DFT results

With r²SCAN, we obtain for BaCuO<sub>2</sub> (I4/mmm, tetragonal) a magnetic moment of 0.0 μB/atom.
With r²SCAN, we obtain for RbFeGaAs<sub>2</sub> (I-4m2, tetragonal) a magnetic moment of 0.0 μB/atom.
Calculations on K<sub>2</sub>Nb<sub>3</sub>Tc<sub>3</sub>Te<sub>6</sub> (P-6, hexagonal) with r2SCAN+rVV10 yield a magnetic moment of 0.0 μB/atom.
With GGA-PBE, we obtain for BaCe<sub>3</sub>N (Pm-3m, cubic) a magnetic moment of 0.0 μB/atom.
Calculations on Tl<sub>2</sub>VBr<sub>4</sub>F<sub>2</sub> (I4/mmm, tetragonal) with r2SCAN+rVV10 yield a magnetic moment of 0.0 μB/atom.
Calculations on NpRh2Si2 (I4/mmm) with GGA-PBE yield a magnetic moment of 0.0 μB/atom.
With r2SCAN+U, we obtain for Cs<sub>2</sub>CoPdF<sub>6</sub> (Fm-3m, cubic) a magnetic moment of 0.1 μB/atom.
With GGA-PBE, we obtain for LiIrGa<sub>3</sub> (R-3m, rhombohedral) a magnetic moment of 0.0 μB/atom.